harmonic transition-state theory on RPBE//rev-vdW-DF2 gives the reaction CH3CHO* → CH3CO* + H* on Pt(111) a log10 of the backward rate constant in s⁻¹ (300 °C, per site at unit coverages) of 2.3 and a log10 of the reaction probability per collision from the gas (300 °C) of -9.5. optB88-vdW on rev-vdW-DF2 geometries gives an ordered monolayer of the phosphonic acid C8H19O3P (R-PO(OH)2 → RPO3H* + ½ H2, R = octyl) on adsorbate-free θ-phase TaN(0001) with Ta as the top layer (coverage 3.36 molecules nm⁻², 1 per surface cell) (remark: this kind of calculation missed its lab check; such changes were mostly too negative; noisy by about 0.05 eV; a packing that reacted further is lower, so the layer may not last) a change in work function on coating of -3.03 eV. harmonic transition-state theory on r²SCAN+rVV10//rev-vdW-DF2 predicts that the reaction Ni(tmeda)Cl2* → Ni(tmeda)Cl* + Cl* on Ni/Si-terminated NiSi(111) precovered with 5.2 CH3 per nm² (1.54 nm² cell, tmeda: tetramethylethylenediamine) (remark: the same calculation in rev-vdW-DF2 missed its lab check on clean surfaces' barriers; DFT didn't follow the whole path; may be too fast, as any rise to the separated fragments isn't counted; may be bound too weakly, as this method favours another spin) has a log10 of the forward rate constant in s⁻¹ (200 °C) of 5.3, a log10 of the forward rate constant in s⁻¹ (300 °C) of 6.6, a log10 of the forward rate constant in s⁻¹ (400 °C) of 7.6 and a log10 of the reaction probability per collision from the gas (300 °C, if the layer doesn't block it) of -10.4. r²SCAN on r²SCAN+rVV10 geometries gives a C atom (bonded to 3 H and C; one of 4 alike) of intact adsorbed Si(OEt)4 on bare m-HfO2(001) surface (at a coverage of 0.95/nm²) (remark: the surface is metastable, as it has a lower form; partly dissociated, with a bond stretched by over 18%; at best metastable, as a reacted form is lower) a Bader charge of C (ground state) of 0.03 e, a Bader charge of C (with the core hole, counting its charge) of -1.12 e, an adsorbate's gain of Bader electrons with the core hole (which overstates the charge transfer) of 0.11 and a range of the initial-state C 1s shifts over the like atoms (highest less lowest) of 0.21 eV. HSE06 on r²SCAN geometries gives an O atom (bonded to 1 In and 2 Zn; 3.82 Å from the defect) at an O vacancy (charge 0; the missing O was bonded to 4 Zn; nearest metals Zn at 1.6 Å, Zn at 1.8 Å, Zn at 1.8 Å, Zn at 2.9 Å and Zn at 3.1 Å) in amorphous In-Ga-Zn-O (In:Ga:Zn = 1:3:6) (remark: such values missed their lab check; a learned potential made the glass) a quadrupole coupling C_Q of ¹⁷O of 5.39 MHz. ωB97M-V//r²SCAN+rVV10 gives the reaction NH3(g) + Cl* → NH2* + HCl(g) (exchange with a surface group; the molecule's H atom bonds to the surface group's Cl atom, and the rest of the molecule stays on the surface) at a surface In atom on H-passivated InN(0001), except at the reaction site (H on 3 of every 4 surface atoms, including a neighbouring In, 1.30 nm² slab cell) (remark: not checked against measurements) an adsorption energy before reaction (negative if bound) of -1.88 eV and a reaction energy (from the separated reactants to the separated products) of 0.77 eV. PW6B95-D3(BJ)//ωB97X-D3(BJ) predicts that the abstraction reaction W(CH3)6 + NH2 → W(CH2)(CH3)5 + NH3 in the gas phase (remark: the same calculation in ωB97M-V missed its lab check on transition metals' reaction enthalpies; a species has a lower, rearranged form) has a reaction enthalpy at 298 K of -43.8 kJ/mol. r²SCAN+rVV10 gives O/GaAs(110) with 26.6 O atoms nm⁻² adsorbed on the originally clean surface (A = 1.35 nm² per surface cell) (remark: a rebuilt layer, which a real surface needn't reach; this method missed its lab check on level shifts) a highest occupied level of the slab's upper half (relative to vacuum) of -5.43 eV and a lowest unoccupied level of the slab's upper half (relative to vacuum) of -3.65 eV. r²SCAN+rVV10 predicts that the reaction Zr(CH3COO)2* + F* + CH3COOH(g) → Zr(CH3COO)3* + HF(g) at a top Zr atom (originally bonded to 6 F; already out on the surface, 6.4 Å from its lattice site) on fluorinated (-111) surface of monoclinic ZrO2 with 18.0 F atoms per nm² (rebuilt surface structure, A_cell = 1.33 nm²) (remark: not checked against measurements; includes a rearrangement of the surface; the surface has many rebuilt forms, and lower ones may exist; the surface is metastable, as it has a lower form) has a reaction energy of the ligand's uptake of -0.48 eV. r²SCAN-D4//ωB97X-D3(BJ) gives the gas-phase oxidative addition of SiH2Cl2 to IrCl3 to form Ir(SiH2Cl)Cl4 (remark: the same calculation in ωB97M-V missed its lab check on activation energies; strong spin-orbit coupling is left out) an activation enthalpy at 298 K (from separated reactants, triplet path) of -24.9 kJ/mol. HISS gives vacant O site in amorphous Sn–Zn oxide (Sn:Zn = 1:1) (site mean, EF set to the CBM, μ = ½E(O2)) (remark: a learned potential made the glass; not checked against measurements; some of its traps are shallow in r2SCAN, and may ionise in a larger cell) a formation energy (charge 0) of 3.54 eV. DD-PBE0 on r²SCAN geometries predicts that a-SiO2 with one OH per six Si and one extra Ge atom (EF = (E_VBM + E_CBM)/2) (remark: not checked against measurements; the glass is a bond-switching model; no lower charge was tried) has a most stable charge state of 0.00 e. PBEsol on r²SCAN geometries gives In on Ti's site in amorphous Ti35Al15N50 (mean over sites) (remark: not checked against measurements; a learned potential made the glass) a substitution energy (against bulk In and bulk Ti) of 3.74 eV. ωB97M-V/SMD//B3LYP-D4 predicts that aqueous silicon–hydrogen bond oxidation in the SiH2(GeH3)–H cluster model of SiGe with ClO⁻ as the oxidizing agent (reactants plus 3 explicit H2O, etchant conc. 1 M, multistep oxidative route) (remark: this method missed its lab check; the change with temperature is unreliable; only the oxidant's O transfer was searched, and its Cl transfer may be much faster) has a Gibbs energy barrier at 80 °C (largest rise from the reactants or any minimum reached first) of 101.7 kJ/mol and a log10 of the Eyring rate per bond in s⁻¹ (80 °C, 1 mol/L of etchant) of -2.2. r²SCAN+rVV10 predicts that one H2 molecule in amorphous As2Se3 (at one cell's bottleneck, centred 2.39 Å from the nearest atom of the undisturbed glass, closest contact H to Se 2.46 Å) (remark: a learned potential made the glass; a lower path may be missing; the top is approximate, as no saddle converged) has a length of the hop over the barrier of 4.1 Å, a largest net move of an atom of the glass in the hop over the barrier of 0.3 Å, a barrier of that single hop from its shallower side (at coarser settings) of 0.10 eV and a barrier of that single hop from its deeper side (at coarser settings) of 0.54 eV. r2SCAN gives a Be–F defect pair (Be_Si–F_i) in 4H-SiC (4H polytype, charge -1, C1 symmetry, local vibrational mode: the 5th highest of 5, mainly a stretch of C-Be, in a phonon gap) (remark: its lab check passed, but had no case like this) an isotope shift of the harmonic wavenumber (¹³C in place of ¹²C at a C 1.87 Å from the defect's Be) of -16.3 cm-1. HSE06 gives an Al–Zr defect pair (Al_Y–Zr_Y) in cubic Y2O3 (Ia-3) (charge-state-specific ground-state geometry) (remark: the supercell may bias an open shell's anisotropy; not checked against measurements) a lowest principal value of the elastic dipole (positive if it expands the crystal) (charge +2, Fermi level at the valence band top) of -18.6 eV, a middle principal value of the elastic dipole (positive if it expands the crystal) (charge +2, Fermi level at the valence band top) of -16.7 eV and a highest principal value of the elastic dipole (positive if it expands the crystal) (charge +2, Fermi level at the valence band top) of -14.6 eV. RPBE on rescaled r²SCAN geometries predicts that the Cu_Mo–P_Mo defect pair in cubic Mo (Im-3m) (supercell size: 108 sites) (remark: not checked against measurements; may not be converged with the k-mesh; only an order of magnitude, with no vibrational entropy) has a log10 of the equilibrium pairing constant (the pairs' concentration over the product of the lone atoms', all per host atom, in dilute solution at 100 °C) of 2.6 and a log10 of the equilibrium pairing constant (the pairs' concentration over the product of the lone atoms', all per host atom, in dilute solution at 400 °C) of 1.9. HSE06-D3(BJ)//r²SCAN+rVV10 gives the etch step (*N)SiF3 + H2O(g) → *NH + SiF3(OH)(g) (H2O breaking the last Si-N back bond; once the site has reacted with 2 HF) on amorphous Si3N4 substrate covered with NH2 at 4.3 per nm² and NH at 4.3 per nm² (four-coordinate Si site, Si-F = 1.57/1.58/1.59 Å and Si-N = 1.68 Å in the initial state, 1.68 Å bond dissociates, 1.16 nm² periodic cell) (remark: its edge-sharing tetrahedra may be unusually reactive; one patch of a glass that a learned potential made; one site of one small amorphous model; the reference surface relaxed to a lower form; the surface is metastable, as it has a lower form) a calculated gap of the thin slab with its surface states (after the step, with any gaseous product gone) of 4.64 eV, a highest occupied level of the slab (after the step, with any gaseous product gone, relative to vacuum) of -5.45 eV and a lowest unoccupied level of the slab (after the step, with any gaseous product gone, relative to vacuum) of -0.80 eV. r²SCAN on HSE06 geometries gives Ga at the Mg position in B1 MgO (charge 0, spin 1/2, about Oh symmetry, nucleus: O with 6 Mg at 2.10 to 2.11 Å, 3.64 Å from the atom with the most spin, mean of 8 alike) (remark: this charge is never the stable one; in a test radical the isotropic part was over 25% off the all-electron value) an isotropic ¹⁷O hyperfine coupling a of -5.26 MHz and an axial ¹⁷O hyperfine coupling b (A∥ = a + 2b) of -0.18 MHz. r²SCAN on r²SCAN+rVV10 geometries gives a Cl atom (in BCl2; bonded to B, and to 2 W of the surface) of the adsorbed product of the step BCl3 → BCl2* + Cl* on adsorbate-free W(110) (at a coverage of 0.88/nm²) (remark: the product may have lower forms) a Bader charge of Cl (ground state) of -0.68 e, a Bader charge of Cl (with the core hole, counting its charge) of -0.14 e and an adsorbate's gain of Bader electrons with the core hole (which overstates the charge transfer) of 0.67. r2SCAN gives a Ge dangling bond (backed by three Si) with added OH near the interface of SiO2 on relaxed Si0.75Ge0.25(001) (in the Si0.75Ge0.25, 0.6 Å away from interface 2) (remark: one site in one model; the site was built around H, so may be tight; a lower structure may be missing; not checked against measurements) a binding energy (positive if bound) relative to a free OH radical (charge 0 before and after) of 3.75 eV, a binding energy (positive if bound) relative to a free OH radical (Fermi level at the VBM of Si0.75Ge0.25) of 3.75 eV, a binding energy (positive if bound) relative to a free OH radical (Fermi level at mid-gap of Si0.75Ge0.25) of 3.48 eV and a binding energy (positive if bound) relative to a free OH radical (Fermi level at the CBM of Si0.75Ge0.25) of 3.15 eV. r²SCAN+rVV10 predicts that α-In2Se3-type Ga2SeTe2 QL, atomic order Se-Ga-Te-Ga-Te (bottom first) (relaxed from polar initial positions, fourfold metal on the lower side, sixfold on the upper) (remark: not checked against measurements; rough, as the gap is nearly or fully closed; the polar form is unstable; another form is lower than the polar one) has a Ga-Se distance (Ga with 4 neighbors) of 2.52 Å, a Ga-Te distance (Ga with 4 neighbors) of 2.55 Å, a shortest Ga-Te distance (Ga with 6 neighbors) of 2.70 Å and a longest Ga-Te distance (Ga with 6 neighbors) of 2.88 Å. ωB97X-D3(BJ) predicts that the product complex for the gas-phase ligand-exchange reaction RhF6 + Ga(CH3)3 → Rh(CH3)F5 + Ga(CH3)2F (quartet spin state) has a Rh-F distance (bond that the reaction breaks) of 4.03 Å, a Rh-F Mayer bond order (bond that the reaction breaks) of 0.00, a Ga-C distance (bond that the reaction breaks) of 4.79 Å, a Ga-C Mayer bond order (bond that the reaction breaks) of 0.00, a Rh-C distance (bond that the reaction forms) of 2.02 Å and a Rh-C Mayer bond order (bond that the reaction forms) of 0.95. PBEsol predicts that the band of the Ir-C stretch of CH2 bonded to C and Ir (one mode per cell) at the reacting site before the step ZnEt* → Zn* + Et* (earlier: ZnEt2 dissociates at its bond to Et) on adsorbate-free Ir(111) (A_cell = 1.0 nm²) (remark: not checked against measurements) has an infrared intensity (per cell, field normal to the surface) of 0.1 km/mol. HISS gives N-on-O substitutional defect near the amorphous HfO2/amorphous InGaZn4O7 heterointerface (distance to interface 2 = 2.8 Å, in a-HfO2, nearest neighbors 3 × Hf, 1 × Zn) (remark: one site in one model; a metastable level in HSE06; includes a wider rearrangement of the stack; the same calculation in HSE06 missed its lab check) a transition level above valence band of amorphous InGaZn4O7 (+3/+2) of 1.88 eV. HSE06 gives interstitial H near the interface of HfO2 on Si(001) (6.9 Å into the amorphous HfO2 from interface 2, the lower (001) face of Si against HfO2, bonded to 1 O at charge +1, bonded to 2 Hf at charge -1) (remark: one site in one model; one charge is only metastable; this method missed its lab check) a transition level below conduction band of amorphous HfO2 (+1/-1) of 1.67 eV. r²SCAN+rVV10 predicts that one triplet O2 molecule in CaMgSi2O6 in non-crystalline form (lowest-energy site in one cell, centered 2.24 Å from the nearest atom of the pristine glass, shortest O–O contact 2.48 Å) (remark: not checked against measurements; a learned potential made the glass; the search can miss sites where the gas takes an electron or reacts) has a solution energy (from the free gas, negative if bound) of 0.23 eV and a zero-point correction to the solution energy of 0.05 eV. ωB97X-D3(BJ) gives the TS for the homogeneous vapor-phase exchange of ligands that converts TaI5 and TiCl4 into TaClI4 and TiCl3I (elementary reaction 2 of 2 in the spin-singlet route) a magnitude of the imaginary frequency of 28 cm-1, a I-Ti distance (additional bond between the two reactants) of 2.79 Å, a I-Ti Mayer bond order (additional bond between the two reactants) of 0.66 and a total Hirshfeld charge on the first reactant's atoms of 0.19 e. G0W0@ωB97X-D3(BJ)//ωB97X-D3(BJ) predicts that gaseous GaMe2(dmp) (name: (3-dimethylaminopropyl)dimethylgallium) has a binding energy of occupied level 1 (counted from the highest, with levels of like energy grouped) of 8.6 eV. HSE06 on r²SCAN geometries gives an O atom (bonded to 3 In and 1 Zn; 2.92 Å from the defect) at an O vacancy holding two H (charge 0; as two H on metals; the missing O was bonded to 4 In; nearest metals In at 2.1 Å, In at 2.2 Å, In at 2.5 Å, In at 2.5 Å and Ga at 3.6 Å) in amorphous In-Ga-Zn-O (In:Ga:Zn = 3:1:2) (remark: such values missed their lab check; a learned potential made the glass; the sign means little, as η is near 1) a quadrupole coupling C_Q of ¹⁷O of -2.79 MHz. HSE06 predicts that a Hf–Zr defect pair (Hf_Al–Zr_Al) in wurtzite AlN (charge -1, spin 1/2, about Cs symmetry, nucleus: Zr with 5 N at 2.11 to 2.67 Å, part of the defect and with the most spin) (remark: hardly checked against measurements for such a metal; much of the isotropic part may be the PAW potential's error; the isotropic part is numerically unsure by about 3 MHz; the orbital term is left out, and may be large; the isotropic part lacks core polarization) has a principal ⁹¹Zr hyperfine value (smallest in size) of -7.98 MHz, a principal ⁹¹Zr hyperfine value (middle in size) of -11.6 MHz and a principal ⁹¹Zr hyperfine value (largest in size) of 19.3 MHz.